According to r²SCAN+rVV10, tBuOH adsorbed on fluorinated α-Al2O3(0001), with 15.3 bridging F per nm² (adsorbed without dissociation, 0.73/nm²) (remark: not checked against measurements) has an E_slab+ads − E_slab − E_ads,free of -0.35 eV.

According to rev-vdW-DF2, trimethylaluminium on clean TaC(100) (adsorbed without dissociation, 0.78/nm²) (remark: the same calculation in r2SCAN+rVV10 missed its lab check; counts from the monomer, though the vapour can be largely dimers) has an E_slab+ads − E_slab − E_ads,free of -1.90 eV.

According to ωB97M-V//r²SCAN+rVV10, MeSH adsorbed on α-cristobalite SiO2(101) with 2.4 OSiMe3 and 2.4 OH per nm² (adsorbed without dissociation, 0.61/nm²) (remark: not checked against measurements; distant slab atoms move, so it may depend on the cell's size; one of several forms of this termination) has an E_slab+ads − E_slab − E_ads,free of -0.53 eV.

According to rev-vdW-DF2, CF4 adsorbed on Mo(110), with half a layer of O in threefold hollows (2×1) (coverage 0.89 per nm², intact) (remark: not checked against measurements) has an E_slab+ads − E_slab − E_ads,free of -0.18 eV.

At the RPBE//rev-vdW-DF2 level, cyclo[C(CHCH3)CHCHCHCH] adsorbed on Si-terminated CoSi2(111) (remark: the same calculation in rev-vdW-DF2 missed its lab check) shows a chemisorption or physisorption energy (negative if bound) of -0.23 eV and a formation energy relative to CH4(g) and H2(g) of 8.81 eV.

At the r²SCAN+rVV10//rev-vdW-DF2 level, H2 on Al/Ni-terminated NiAl(110) with 8.5 preadsorbed CH3 per nm² (A = 0.94 nm²) (remark: the same calculation in rev-vdW-DF2 missed its lab check on clean surfaces) shows a chemisorption or physisorption energy (negative if bound) of -0.05 eV and a ΔE_ads relative to the clean surface (positive = weaker adsorption) of -0.01 eV.

According to rev-vdW-DF2//r²SCAN+rVV10, EtSH adsorbed on bare InP(110) (coverage 0.68 per nm², intact) (remark: the same calculation in r2SCAN+rVV10 missed its lab check) has an E_slab+ads − E_slab − E_ads,free of -0.92 eV.

According to rev-vdW-DF2//r²SCAN+rVV10, HF adsorbed on hydroxylated monoclinic HfO2(001), with 7.6 bridging OH per nm² (coverage 0.95 per nm², intact) (remark: not checked against measurements; at best metastable, as a reacted form is lower in r2SCAN+rVV10) has an E_slab+ads − E_slab − E_ads,free of -0.68 eV.